First-principles data

Compound & Space group & System & Functional & Remark & Result \\
\hline
Au4Ag3 & Immm & (010) surface, 10.2 Å film & r²SCAN & - & DOS near EF (about ±0.2 eV) 0.260 states/eV per atom \\
Co3Mn2Si & Cmmm & - & r²SCAN & - & DOS near EF (about ±0.4 eV) 0.573 states/eV per atom; spin polarization near the Fermi level 46.15 %; highest spin moment of any atom 3.364 μ_B \\
BC3K2N3 & Fdd2 & (010)-oriented surface, film thickness 13.3 Å & HSE06 & - & specific surface energy 0.18 J/m² \\
Fe2Ga2S5 & P63/mmc & sheet, 2-layer-thick film & rVV10 & not the ground state & magnetic moment per atom 0.44 Bohr magnetons per atom \\
L21 AlNi2Ta & - & (110)-oriented surface, film thickness 10.5 Å & LDA & - & DOS near EF (about ±0.2 eV) 0.657 states/eV per atom \\
Pd2NiF8 & C2/m & (100) surface, 4.5 Å film & MACE-MPA-0 (machine-learned potential) & not the ground state & specific surface energy 0.84 J/m² \\
NbRu6Ti5 & Immm & - & PBEsol & - & DOS near EF (about ±0.4 eV) 0.474 states/eV per atom; VRH shear modulus G 113.2 GPa; Hill Young's modulus EH 293.4 GPa; νH 0.295; polycrystalline P-wave velocity 6.565 km s⁻¹; polycrystalline shear wave velocity 3.538 km s⁻¹ \\
Ag4BaLa3 & P4/mmm & - & HSE12s & - & DOS near EF (about ±0.4 eV) 0.793 states/eV per atom \\
La2Sb & Pnma & (001)-oriented surface, film thickness 5.2 Å & HSE12 & doubtful: it includes the strain energy of another functional's geometry & specific surface energy 0.87 J/m² \\
AgPd5Sc4 & P4/mmm & (110)-oriented surface, film thickness 7.0 Å & HSE06 & - & calculated band gap 0.00 eV \\
HgTl2SnI4 & C2/m & - & HSE06 & - & volume per atom 41.6 Å^3/atom \\
AsClCo2O4 & P21/m & - & r2SCAN+rVV10 & - & highest spin moment of any atom 2.607 μ_B \\